Calculated properties

When an O atom (bonded to 2 Ga and 1 Zn; 2.89 Å from the defect) at an O vacancy holding two H (charge 0; as two H on metals; the missing O was bonded to 2 Ga and 1 Zn; nearest metals Ga at 1.7 Å, Zn at 1.8 Å, Ga at 2.1 Å, Ga at 3.0 Å and Ga at 3.3 Å) in amorphous GaZnO_x (Ga/Zn = 2/1) is calculated with r²SCAN (remark: such values missed their lab check; a learned potential made the glass), the NQCC C_Q for ¹⁷O is 4.82 MHz and the η$_{Q}$ is 0.11. We ran HSE06 on r2SCAN geometries on an O atom (bonded to 4 In; 2.46 Å from the defect) at an O vacancy with one H 3.8 Å away (charge -1; as H on metal; the missing O was bonded to 3 In and 1 Zn; the metals nearest to the vacant site are Zn at 1.8 Å, In at 1.8 Å, In at 2.2 Å, Zn at 2.9 Å and In at 3.2 Å) in amorphous InZnO_x (In/Zn = 2/1) (remark: such values missed their lab check; a learned potential made the glass; it may ionize in a larger cell; metals trap two of the electrons, and in HSE06 such forms are almost never as stable as charge +1) and found that its NQCC C_Q for ¹⁷O is 2.84 MHz.